Simulation summary

At the HSE06 on r2SCAN geometries level, an O atom (bonded to 3 In and 1 Zn; 3.49 Å from the defect) at an O vacancy holding two H (charge +2; as one H on metal and a hydroxyl; the missing O was bonded to 3 In and 1 Ga; nearest metals Ga at 1.8 Å, In at 2.2 Å, In at 2.5 Å, In at 2.8 Å and In at 3.6 Å) in non-crystalline In–Ga–Zn oxide with [In]:[Ga]:[Zn] = 10:1:1 (remark: such values missed their lab check; a learned potential made the glass; includes a lasting rearrangement of the glass) shows a quadrupole coupling C_Q of ¹⁷O of 3.48 MHz.
According to r²SCAN, an O atom (bonded to 4 Ga; 3.81 Å from the defect) at an O vacancy holding one H (charge +1; as H on metal; the missing O was bonded to 3 Ga; nearest metals Ga at 1.9 Å, Ga at 2.0 Å, Ga at 2.1 Å, Ga at 3.0 Å and Ga at 3.5 Å) in amorphous gallium zinc oxide with an atomic Ga:Zn ratio of 5:1 (remark: such values missed their lab check; a learned potential made the glass) has a quadrupole coupling C_Q of ¹⁷O of 1.81 MHz and a field-gradient asymmetry η of 0.79.
According to r²SCAN, an O atom (bonded to 1 In and 2 Ga; 3.88 Å from the defect) at an O vacancy (charge +2; the missing O was bonded to 1 In and 2 Ga; nearest metals Ga at 1.9 Å, In at 2.2 Å, Ga at 2.3 Å, Ga at 3.2 Å and Ga at 3.3 Å) in amorphous indium gallium oxide with an atomic In:Ga ratio of 1:5 (remark: such values missed their lab check; a learned potential made the glass) has a quadrupole coupling C_Q of ¹⁷O of 5.36 MHz and a field-gradient asymmetry η of 0.38.
According to r²SCAN, an O atom (bonded to 2 Ga and 1 Zn at 1.85 to 2.12 Å) in non-crystalline In–Ga–Zn oxide with [In]:[Ga]:[Zn] = 1:3:6 (defect-free, quenched sample 8) (remark: such values missed their lab check; a learned potential made the glass) has a quadrupole coupling C_Q of ¹⁷O of 4.39 MHz and a field-gradient asymmetry η of 0.81.